Relaxed structures from a DFT study of these cases:
- the Si-O pair (Si on Al's site and interstitial O) in RuAl (Pm-3m); CsCl type structure, 108-site supercell
- Si on Al's site in RuAl (Pm-3m); CsCl type structure, 108-site supercell
- interstitial O in RuAl (Pm-3m); CsCl type structure, 108-site supercell

They can include metastable forms, forms that only their symmetry keeps from distorting, and reference structures, such as a clean host or a free molecule. Many lattices were held, and may come from another functional. Learned potentials proposed many of the starting structures, and made any amorphous part.

A supercell with Si in place of Al (53 Al, 54 Ru and 1 Si atoms), relaxed in r2SCAN:
108
Lattice="8.9484 0 8.9484 0 8.9484 8.9484 -8.9484 0 8.9484" pbc="T T T"
Ru 0 0.001 2.983
Ru 0 2.982 2.983
Al -1.498 1.491 4.481
Al 1.491 1.491 4.474
Ru -5.934 0.032 5.997
Ru -3.014 0.032 5.997
Ru 2.982 0 5.965
Ru 5.966 0 5.965
Ru -3.014 2.951 5.997
Ru -0.003 2.985 5.963
Ru 2.982 2.983 5.965
Ru 0 5.966 5.967
Si -4.474 1.491 7.457
Al -1.458 1.491 7.457
Al 1.491 1.491 7.457
Al 4.474 1.491 7.457
Al -1.498 4.468 7.457
Al 1.491 4.474 7.457
Ru -5.934 0.032 8.917
Ru -3.014 0.032 8.917
Ru 2.982 0 8.949
Ru 5.966 0 8.949
Ru -5.934 2.951 8.917
Ru -3.014 2.951 8.917
Ru 2.982 2.983 8.949
Ru 5.966 2.983 8.949
Ru 0 5.966 8.947
Ru -0.003 2.985 8.951
Ru -2.98 5.963 8.951
Ru 2.98 5.969 8.951
Ru 0.003 8.946 8.951
Al -7.451 1.491 10.433
Al -1.498 1.491 10.433
Al 1.491 1.491 10.44
Al 4.474 1.491 10.44
Al 7.457 1.491 10.44
Al -4.474 4.468 10.433
Al -1.497 4.469 10.434
Al 1.49 4.476 10.441
Al 4.474 4.474 10.44
Al -1.49 7.456 10.441
Al 1.497 7.463 10.434
Al -4.474 1.491 10.473
Ru 0 0.001 11.931
Ru -5.968 2.985 11.928
Ru -2.98 2.985 11.928
Ru 0 2.982 11.931
Ru 2.98 2.985 11.934
Ru 5.968 2.985 11.934
Ru -5.964 5.966 11.931
Ru -2.984 5.966 11.931
Ru 0 5.966 11.931
Ru 2.984 5.966 11.931
Ru 5.964 5.966 11.931
Ru -2.98 8.946 11.934
Ru 2.98 8.946 11.928
Al -4.474 1.491 13.422
Al -1.491 1.491 13.423
Al 1.498 1.491 13.429
Al 4.474 1.491 13.389
Al -7.458 4.476 13.421
Al -4.474 4.474 13.423
Al -1.49 4.476 13.421
Al 1.497 4.469 13.428
Al 4.474 4.468 13.429
Al 7.451 4.469 13.428
Al -4.474 7.463 13.429
Al -1.497 7.463 13.428
Al 1.49 7.456 13.421
Al 4.474 7.457 13.423
Ru -2.982 2.983 14.914
Ru 0.003 2.985 14.912
Ru 3.014 2.951 14.946
Ru -5.968 5.969 14.912
Ru -2.98 5.969 14.912
Ru 0 5.966 14.915
Ru 2.98 5.963 14.912
Ru 5.968 5.963 14.912
Ru -0.003 8.946 14.912
Al -1.491 1.491 16.405
Al 1.458 1.491 16.405
Al -4.474 4.475 16.405
Al -1.491 4.474 16.405
Al 1.498 4.468 16.405
Al 4.474 4.508 16.405
Al -4.474 7.423 16.405
Al -7.451 7.463 16.405
Al -1.498 7.463 16.405
Al 1.491 7.457 16.405
Al 4.474 7.456 16.405
Al 7.457 7.457 16.405
Ru 0.003 2.985 17.899
Ru -2.98 5.969 17.899
Ru 0 5.966 17.896
Ru 2.98 5.963 17.899
Ru -0.003 8.946 17.899
Al -1.49 4.476 19.39
Al 1.497 4.469 19.383
Al -4.474 7.463 19.382
Al -1.497 7.463 19.383
Al 1.49 7.456 19.39
Al 4.474 7.457 19.388
Ru 0 5.966 20.88
Ru -2.98 8.946 20.877
Ru 2.98 8.946 20.883
Al -1.49 7.456 22.37
Al 1.497 7.463 22.377
Ru 0.003 8.946 23.86

A supercell with Si in place of Ru (54 Al, 53 Ru and 1 Si atoms), relaxed in r2SCAN:
108
Lattice="8.9484 0 8.9484 0 8.9484 8.9484 -8.9484 0 8.9484" pbc="T T T"
Ru 0.001 0 -0.001
Ru -2.984 0 2.984
Ru 0.006 0 2.989
Ru 0.005 2.978 2.988
Al -1.503 1.487 4.479
Al 1.497 1.486 4.479
Si -5.966 0 5.966
Ru -3.093 0 5.966
Ru -0.015 0 5.966
Ru 2.983 0 5.966
Ru -2.984 2.982 5.966
Ru 0.006 2.977 5.966
Ru 0.001 5.966 5.966
Al -1.491 4.474 7.447
Al -1.503 1.487 7.452
Al 1.497 1.486 7.452
Al 4.469 1.486 7.452
Al -4.403 1.563 7.528
Al 1.496 4.485 7.452
Ru -5.966 0 8.839
Ru -2.984 0 8.948
Ru 0.006 0 8.942
Ru 5.959 0 8.942
Ru -5.966 2.982 8.948
Ru 0.005 2.978 8.944
Ru 2.983 2.977 8.942
Ru 5.961 2.978 8.944
Ru 2.983 5.966 8.948
Ru 2.983 0 8.963
Ru -2.96 3.005 8.971
Ru -0.023 5.943 8.971
Al -7.452 1.487 10.429
Al -4.479 1.487 10.429
Al -1.491 1.481 10.44
Al 7.457 1.481 10.44
Al -4.485 4.474 10.44
Al -1.491 4.474 10.44
Al 1.502 4.474 10.44
Al 4.464 4.474 10.44
Al -1.491 7.467 10.44
Al 1.496 7.462 10.429
Al 1.496 1.487 10.451
Al 4.469 1.487 10.451
Ru -5.966 0 11.917
Ru -2.989 0 11.937
Ru 0.001 0 11.932
Ru -5.966 2.977 11.937
Ru -2.988 2.978 11.936
Ru -0.023 3.005 11.909
Ru 2.983 2.982 11.932
Ru 5.988 3.005 11.909
Ru -2.96 5.943 11.909
Ru -5.966 5.966 11.932
Ru 0.005 5.97 11.936
Ru 2.983 5.972 11.937
Ru 5.961 5.97 11.936
Ru 2.983 0 12.041
Al -4.479 1.486 13.428
Al -1.48 1.487 13.427
Al 1.42 1.563 13.351
Al 4.545 1.563 13.351
Al -7.452 4.485 13.427
Al -4.479 4.485 13.427
Al -1.491 4.474 13.433
Al 1.496 4.463 13.427
Al 4.469 4.463 13.427
Al 7.457 4.474 13.433
Al -4.403 7.386 13.351
Al -1.503 7.462 13.427
Al 1.497 7.462 13.428
Al 4.469 7.462 13.428
Ru -2.968 0 14.914
Ru 0.11 0 14.914
Ru 2.983 2.873 14.914
Ru -5.966 2.997 14.914
Ru -2.989 2.977 14.914
Ru 0.001 2.982 14.914
Ru -2.984 5.966 14.914
Ru 0.006 5.972 14.914
Ru 2.983 5.951 14.914
Ru 5.959 5.972 14.914
Ru -5.966 6.076 14.914
Al -1.48 1.487 16.401
Al -4.479 4.485 16.401
Al -1.491 4.474 16.395
Al 1.496 4.463 16.401
Al 4.469 4.463 16.401
Al -1.503 7.462 16.401
Al 1.497 7.462 16.4
Al 4.469 7.462 16.4
Al 7.468 7.462 16.401
Al 1.42 1.563 16.477
Al -7.528 7.386 16.477
Al -4.403 7.386 16.477
Ru -0.023 3.005 17.919
Ru -2.96 5.943 17.919
Ru 0.005 5.97 17.892
Ru 2.983 5.972 17.891
Ru 5.961 5.97 17.892
Al -1.491 4.474 19.388
Al 1.502 4.474 19.388
Al -4.479 7.462 19.377
Al -1.491 7.467 19.388
Al 1.496 7.462 19.399
Al 4.469 7.462 19.399
Ru -0.023 5.943 20.857
Al 1.42 7.386 22.3
Al -1.48 7.462 22.376

A supercell with Si in place of Al and interstitial O (53 Al, 1 O, 54 Ru and 1 Si atoms), relaxed in r2SCAN:
109
Lattice="8.9484 0 8.9484 0 8.9484 8.9484 -8.9484 0 8.9484" pbc="T T T"
Ru 0.006 -0.001 2.98
Al -1.479 1.491 4.444
Al 1.488 1.491 4.482
Ru -2.951 3.015 5.977
Ru -0.019 2.985 5.964
Ru 2.978 2.988 5.97
Ru 0 5.966 5.967
O -4.474 1.491 6.183
Al -1.45 1.491 7.49
Al 1.485 1.491 7.455
Al 4.474 1.491 7.452
Al -1.482 4.484 7.469
Al 1.491 4.475 7.451
Si -4.474 1.491 7.923
Ru -5.966 0 8.942
Ru -2.983 0 8.942
Ru -2.983 2.983 8.942
Ru 2.981 2.985 8.943
Ru 0 5.966 8.948
Ru 0.003 2.988 8.958
Ru -2.977 5.968 8.958
Ru 2.977 5.963 8.958
Ru -0.003 8.943 8.958
Al -7.455 1.491 10.443
Al -1.494 1.491 10.443
Al 1.489 1.491 10.437
Al 4.474 1.491 10.415
Al 7.459 1.491 10.437
Al -4.474 4.472 10.443
Al 1.486 4.48 10.437
Al 4.474 4.476 10.437
Al -1.486 7.451 10.437
Al -4.474 1.491 10.536
Al -1.481 4.484 10.452
Al 1.481 7.447 10.452
Ru -0.006 -0.001 11.928
Ru -8.942 2.984 11.928
Ru -5.973 2.99 11.943
Ru -2.975 2.99 11.943
Ru -0.006 2.984 11.928
Ru 2.97 2.995 11.917
Ru 5.978 2.995 11.917
Ru -5.966 5.96 11.928
Ru -2.982 5.96 11.928
Ru 0 5.966 11.937
Ru 2.982 5.972 11.928
Ru -2.97 8.936 11.917
Ru 2.975 8.941 11.943
Al 4.474 1.491 13.203
Al -4.474 1.491 13.433
Al -1.488 1.491 13.431
Al 1.479 1.491 13.392
Al -7.459 4.476 13.436
Al -4.474 4.478 13.431
Al -1.49 4.476 13.436
Al 1.484 4.481 13.407
Al 4.474 4.486 13.392
Al 7.464 4.481 13.407
Al -4.474 7.445 13.392
Al -1.484 7.45 13.407
Al 1.49 7.455 13.436
Al 4.474 7.453 13.431
Ru -2.978 2.988 14.918
Ru 0.019 2.985 14.913
Ru 2.951 3.015 14.925
Ru 2.98 5.946 14.913
Ru 5.968 5.946 14.913
Ru -5.968 5.985 14.913
Ru -2.98 5.985 14.913
Ru 0 5.966 14.915
Ru -5.998 8.916 14.925
Ru -2.951 8.916 14.925
Ru -0.019 8.946 14.913
Ru 2.978 8.943 14.918
Ru 5.971 8.943 14.918
Al -1.485 1.491 16.404
Al 1.45 1.491 16.438
Al -4.474 4.48 16.404
Al -1.491 4.475 16.399
Al 1.482 4.484 16.417
Al 4.474 4.516 16.438
Al -7.467 7.447 16.417
Al -4.474 7.416 16.438
Al -1.482 7.447 16.417
Al 1.491 7.456 16.399
Al 4.474 7.451 16.404
Al 7.458 7.456 16.399
Ru -2.981 2.985 17.891
Ru -0.003 2.988 17.906
Ru 2.983 2.983 17.891
Ru -2.977 5.963 17.906
Ru 0 5.966 17.896
Ru 2.977 5.968 17.906
Ru 0.003 8.943 17.906
Ru 2.981 8.947 17.891
Ru 5.967 8.947 17.891
Al -1.486 4.48 19.385
Al 1.481 4.484 19.4
Al -1.481 7.447 19.4
Al -4.474 7.459 19.392
Al 1.486 7.451 19.385
Al 4.474 7.455 19.385
Ru -2.982 5.972 20.876
Ru 0 5.966 20.886
Ru -2.975 8.941 20.892
Ru 2.97 8.936 20.865
Al -1.49 7.455 22.384
Al 1.484 7.45 22.355
Ru 0.019 8.946 23.861

A supercell with Si in place of Al and interstitial O (53 Al, 1 O, 54 Ru and 1 Si atoms), relaxed in r2SCAN:
109
Lattice="8.9484 0 8.9484 0 8.9484 8.9484 -8.9484 0 8.9484" pbc="T T T"
Ru -2.948 0.002 2.954
Ru -0.023 0.002 2.984
O -4.474 0.007 4.49
Al -1.48 1.534 4.48
Al 1.486 1.486 4.475
Ru -5.976 0.021 6.037
Ru -2.972 0.021 6.037
Ru 2.976 0 5.97
Ru -2.993 2.975 6.011
Ru 0.004 2.99 5.968
Ru 2.978 2.972 5.969
Ru -0.007 5.961 5.972
Al -1.451 1.507 7.466
Al 1.491 1.479 7.458
Al 4.474 1.485 7.462
Si -4.474 1.554 7.474
Al -1.49 4.476 7.465
Al 1.48 4.465 7.469
Ru -5.927 0.035 8.892
Ru -3.022 0.035 8.892
Ru -5.94 2.958 8.928
Ru -3.009 2.958 8.928
Ru 2.978 2.989 8.942
Ru -2.978 5.958 8.944
Ru -0.002 5.971 8.947
Ru 2.984 0 8.973
Ru 5.964 0 8.973
Ru -0.004 2.98 8.951
Ru 2.977 5.964 8.958
Ru 0.003 8.947 8.951
Al -7.451 1.478 10.433
Al -1.497 1.478 10.433
Al 1.482 1.506 10.431
Al 4.474 1.535 10.425
Al 7.466 1.506 10.431
Al -4.474 4.461 10.431
Al -1.486 4.46 10.425
Al 1.478 4.487 10.428
Al 4.474 4.484 10.435
Al -1.483 7.444 10.434
Al 1.496 7.476 10.432
Al -4.474 1.489 10.472
Ru 0.023 0.002 11.933
Ru 2.948 0.002 11.902
Ru -5.973 2.974 11.926
Ru -2.976 2.974 11.926
Ru -0.007 2.988 11.927
Ru 2.956 3.017 11.91
Ru 5.992 3.017 11.91
Ru -2.962 5.938 11.91
Ru 0.007 5.961 11.927
Ru 2.98 5.979 11.928
Ru 2.976 8.946 11.924
Al -4.474 1.484 13.423
Al -1.485 1.486 13.423
Al 1.48 1.534 13.428
Al 4.474 1.811 13.381
Al -4.474 4.431 13.422
Al -7.464 4.469 13.422
Al -1.485 4.469 13.422
Al 1.491 4.478 13.43
Al 4.474 4.515 13.429
Al 7.457 4.478 13.43
Al -4.474 7.144 13.422
Al -1.479 7.419 13.426
Al 1.484 7.462 13.422
Al 4.474 7.466 13.424
Ru -2.976 0 14.918
Ru -2.978 2.972 14.917
Ru -0.004 2.99 14.917
Ru -5.99 5.941 14.933
Ru -2.959 5.941 14.933
Ru 0.007 5.961 14.921
Ru 2.977 5.975 14.916
Ru 5.971 5.975 14.916
Ru -0.027 8.946 14.911
Ru 2.993 2.975 14.96
Al -1.491 1.479 16.407
Al 1.451 1.507 16.414
Al -4.474 4.467 16.41
Al -1.48 4.465 16.417
Al 1.49 4.476 16.414
Al 4.474 4.51 16.407
Al -7.461 7.447 16.418
Al -4.474 7.38 16.418
Al -1.487 7.447 16.418
Al 1.492 7.471 16.407
Al 4.474 7.464 16.411
Al 7.457 7.471 16.407
Ru -2.978 2.989 17.891
Ru 0.004 2.98 17.899
Ru -2.976 5.964 17.906
Ru 0.002 5.971 17.895
Ru 2.978 5.958 17.892
Ru -0.003 8.947 17.899
Al -1.478 4.487 19.377
Al 1.486 4.46 19.373
Al 1.483 7.444 19.382
Al 4.474 7.416 19.375
Al -4.474 7.468 19.376
Al -1.496 7.476 19.381
Ru 0.007 2.988 20.876
Ru 2.962 5.938 20.859
Ru -2.98 5.979 20.876
Ru -0.007 5.961 20.875
Ru -2.976 8.946 20.873
Al 1.479 7.419 22.374
Al -1.484 7.462 22.37
Ru 0.027 8.946 23.86

A supercell with Si in place of Al and interstitial O (53 Al, 1 O, 54 Ru and 1 Si atoms), relaxed in r2SCAN:
109
Lattice="8.9484 0 8.9484 0 8.9484 8.9484 -8.9484 0 8.9484" pbc="T T T"
Ru -0.021 2.96 3.011
Al -1.508 1.482 4.491
Al 1.492 1.487 4.481
Ru -5.93 0.023 5.993
Ru -3.014 0.031 6.002
Ru -0.007 0.004 5.959
Ru 2.986 0.006 5.96
Ru 5.965 0 5.97
Ru -3.006 2.947 5.993
Ru -0.006 2.981 5.975
Ru 2.986 2.979 5.976
Ru -0.004 5.97 5.979
Si -4.466 1.483 7.443
Al -1.459 1.49 7.471
Al 1.491 1.486 7.463
Al 4.475 1.491 7.471
Al -1.503 4.468 7.463
Al 1.492 4.473 7.464
Ru -3.013 0.03 8.917
Ru 5.966 0 8.948
Ru -5.935 0.053 8.918
Ru -5.901 2.918 8.917
Ru -3.035 2.952 8.918
Ru 2.987 2.978 8.949
Ru -0.005 5.971 8.946
Ru -0.007 2.981 8.951
Al -1.498 1.489 10.42
Al 1.492 1.485 10.433
Al 4.475 1.49 10.426
Al -1.503 4.469 10.428
Al 1.49 4.476 10.433
Al 4.481 4.474 10.433
Al -1.492 7.457 10.427
Al 1.496 7.468 10.428
Al -7.453 1.474 10.476
Al -4.465 1.482 10.486
Al 7.449 1.482 10.453
Al -4.457 4.47 10.476
Ru -0.003 0.008 11.937
Ru 2.985 0.004 11.939
Ru -2.973 2.981 11.933
Ru -0.004 2.977 11.918
Ru 2.984 2.981 11.922
Ru 5.962 2.981 11.939
Ru -2.977 5.97 11.936
Ru -0.005 5.97 11.917
Ru 2.989 5.969 11.918
Ru 5.958 5.969 11.937
Ru -2.981 8.947 11.93
Ru -0.005 8.942 11.936
Ru 2.985 8.939 11.933
Ru -5.947 2.964 11.952
Ru -5.943 5.987 11.96
Al -4.464 1.481 13.431
Al -1.503 1.48 13.413
Al 1.5 1.487 13.422
Al 4.483 1.483 13.382
Al -4.47 4.474 13.429
Al -1.495 4.475 13.413
Al 1.495 4.471 13.379
Al 4.478 4.466 13.422
Al 7.447 4.467 13.436
Al -4.464 7.474 13.439
Al -1.508 7.473 13.419
Al 1.49 7.46 13.413
Al 4.485 7.468 13.413
Al -7.458 4.475 13.466
Ru 3.03 2.935 14.922
Ru -2.989 2.98 14.908
Ru -0.018 2.963 14.882
Ru -5.964 5.972 14.924
Ru -2.987 5.973 14.907
Ru -0.021 5.987 14.884
Ru 3.002 5.983 14.882
Ru 5.975 5.967 14.906
Al 1.492 4.473 16.085
Al -1.5 1.483 16.391
Al 1.457 1.474 16.363
Al -4.469 4.474 16.411
Al -1.505 4.476 16.363
Al 4.492 4.509 16.363
Al -4.472 7.424 16.419
Al -7.451 7.469 16.411
Al -1.504 7.469 16.393
Al 1.49 7.47 16.363
Al 4.483 7.465 16.391
Al 7.456 7.458 16.418
Ru 0.004 0.02 17.898
Ru -0.033 2.949 17.898
Ru -2.957 2.985 17.897
O 1.509 4.456 17.894
Ru -5.963 5.973 17.9
Ru -2.956 5.967 17.899
Ru -0.029 5.995 17.897
Ru 3.017 5.998 17.898
Ru 5.946 5.962 17.898
Ru -0.002 8.922 17.899
Ru 2.98 8.923 17.897
Al -1.504 4.476 19.432
Al -4.472 7.464 19.369
Al -1.502 7.468 19.397
Al 1.489 7.469 19.432
Al 4.483 7.465 19.402
Al 1.487 4.479 19.704
Ru -0.023 5.989 20.913
Ru -2.98 8.945 20.871
Al -1.502 7.468 22.38
Al 1.499 7.467 22.385
Ru -0.001 8.939 23.854
